DFT results

[r²SCAN] hexagonal Be9O6N2 [P63/mmc, no. 194]: volume = 6.9 Å³/atom
[r²SCAN] Ti2AlGe3 [Amm2], spin-orbit: if heavy: resistivity at 300 K of a square wire 8 nm wide in r2SCAN, with any correction for spin-orbit coupling = 30.0 μΩ cm
[r²SCAN] cubic AuCu3Tc4Sc8 [Pm-3m, no. 221]: volume = 17.0 Å³/atom
[r2SCAN+U] rhombohedral MoNi3O6 [R3, no. 146]: largest atomic moment = 1.65 μB, magnetisation = 0.00 T, lead of parallel spins over the best other order = -8 meV per magnetic atom
[r2SCAN+U] FeO2 [I-42d]: magnetic moment = 0.00 μB/atom
[r²SCAN] rhombohedral Ta4Hg3O12 [R3m, no. 160]: calculated band gap = 1.80 eV
[Boltzmann equation in PET-OMat, on a structure that the potential relaxed and DFT didn't] hexagonal MoMgN2 [P63/mmc, no. 194], temperature: 300: share of the lattice thermal conductivity that is tunnelling between modes at 300 K by the Boltzmann equation in a learned potential = 0.38 %, share of the heat-carrying phonons' scattering that is by four-phonon collisions at 300 K by the Boltzmann equation in a learned potential = 3.6 %, free path beyond which half of the heat is carried at 300 K by the Boltzmann equation in a learned potential = 74.6 nm, lattice thermal conductivity along a at 300 K by the Boltzmann equation in a learned potential = 63.15 W/(m K), lattice thermal conductivity along b at 300 K by the Boltzmann equation in a learned potential = 63.15 W/(m K), lattice thermal conductivity along c at 300 K by the Boltzmann equation in a learned potential = 25.46 W/(m K)
[r²SCAN] cubic SnTe [P213, no. 198], temperature: 300: lattice thermal conductivity along c at 300 K by the Boltzmann equation in r2SCAN = 0.42 W/(m K) [experiment: SnTe (Fm-3m): thermal conductivity 9.1 W/(m K) (300 K)]
[G0W0 with spin-orbit coupling] tetragonal CdTl2SiS4 [I-42m, no. 121]: calculated band gap = 1.85 eV
[r²SCAN] cubic GaRhV6 [Pm-3, no. 200]: density = 7.43 g/cm³, energy above competing phases = 15 meV/atom, cohesive energy = 4.84 eV/atom, states at Fermi level = 0.99 per eV per atom
[r2SCAN+rVV10] rock-salt SrTe [Fm-3m]: bulk modulus = 37 GPa [experiment: bulk modulus 40 GPa]
[r²SCAN] orthorhombic Sb2SiO5(110) slab [Cmc21, no. 36]: surface energy = 0.46 J/m2
[HSE06 with spin-orbit coupling where it matters, averaged at 300 K, over all directions] orthorhombic GeSi2As3 [Cmc21, no. 36], carriers: holes: mean hole mass in HSE06 = 0.26 mₑ
[r²SCAN] Na3PO4 [I-42m]: density = 2.52 g/cm³, energy above competing phases = 37 meV/atom, cohesive energy = 4.58 eV/atom [experiment: Na3PO4 (P-421c): cohesive energy 3550.7 kJ/mol (298 K)]
[the Wannier-Mott model (on r2SCAN's masses and permittivity)] trigonal ZnSrOTe [P3m1, no. 156] (remark: by the Wannier-Mott model): calculated binding energy of the exciton that the optical gap counts = 0.06 eV
[r²SCAN] hexagonal Mo4Zr4GeSiC6 [P-6m2, no. 187]: density = 7.41 g/cm³, energy above competing phases = 56 meV/atom, cohesive energy = 6.78 eV/atom, states at Fermi level = 0.43 per eV per atom
[HSE] tetragonal SnZr3O8 [P-4m2, no. 115]: formation energy = -3.08 eV/atom
[AMSET without the carriers' screening of phonons (r2SCAN's bands fitted to HSE06's, with spin-orbit coupling)] rhombohedral InAu3O6 [R-3m, no. 166], temperature: 900, bands: hse06, carriers: electrons, doping: 19: mobility of electrons at 900 K by AMSET = 3 cm²/(V s), mobility of electrons at 900 K by AMSET along the second-best axis = 3 cm²/(V s), share of polar phonons in the pure crystal's scattering of electrons at 900 K = 97 %, rate at which polar phonons scatter electrons in the pure crystal at 900 K = 403.8 per ps, mobility with 10¹⁹ electrons per cm³ at 900 K by AMSET = 2 cm²/(V s), conductivity with 10¹⁹ electrons per cm³ at 900 K by AMSET = 4 S/cm
[vdW-DF3-opt2] orthorhombic InMgKS3 [Cmcm, no. 63]: formation energy = -1.09 eV/atom
[HSE] monoclinic SnPbGe2Te4 [Cm, no. 8]: calculated least direct gap = 0.79 eV, density = 6.62 g/cm³
[derived from displacements and Berry phases for the dielectric response (r2SCAN+U)] CrVO4 [C2/m]: lowest polar vibration = 93 cm⁻¹
[harmonic phonons (r2SCAN+U, with PBEsol+U's Born charges)] rhombohedral CuLiO2 [R-3m, no. 166]: lowest optical phonon at Γ (negative if imaginary) by r2SCAN+U = 248 cm⁻¹, highest phonon at Γ without the LO shift by r2SCAN+U = 534 cm⁻¹, lowest phonon among the waves that double the cell (negative if imaginary) by r2SCAN+U = 84 cm⁻¹, most imaginary phonon (negative, or 0 if there is none) by r2SCAN+U = 0 cm⁻¹, top of the phonon spectrum by r2SCAN+U = 584 cm⁻¹, mean phonon frequency by r2SCAN+U = 361 cm⁻¹
[r²SCAN] rhombohedral Zn14Cu3Y2 [R-3m, no. 166]: bulk modulus = 103 GPa
[r²SCAN] cubic AgMgP [F-43m, no. 216]: volume = 18.7 Å³/atom
[r²SCAN] tetragonal Ru2ScSi2 [I4/mmm, no. 139]: highest vibration at Γ, without the longitudinal shift = 463 cm⁻¹, lowest optical vibration = 137 cm⁻¹, frequency of Sc in step with its own copies = 133 cm⁻¹
[r2SCAN+rVV10] tetragonal SnCo2Ti2Te(112) slab [P-4m2, no. 115], non-spin-polarized: ionization potential = 4.32 eV
[HSE] rhombohedral BeGd6I12 [R-3, no. 148]: calculated band gap = 0.99 eV
[r²SCAN] cubic RhCoFe2 [Fm-3m, no. 225]: bulk modulus = 201 GPa
[HSE] triclinic Bi8SiF6 [P1, no. 1], wavelength: 193: refractive index at 193 nm on HSE06's bands = 0.94, birefringence at 193 nm on HSE06's bands = 0.267
[r2SCAN+rVV10] orthorhombic Cs3SbTe4(210) slab [Pnma, no. 62] (remark: perhaps lowered by a distortion): surface energy = 0.26 J/m2
[r²SCAN] tetragonal PtMgH(101) slab [P4/mmm, no. 123]: surface energy = 1.01 J/m2
[r2SCAN+rVV10] rhombohedral SnBi2AgTlS5 [R3m, no. 160]: density = 6.87 g/cm³, energy above competing phases = 32 meV/atom, cohesive energy = 3.36 eV/atom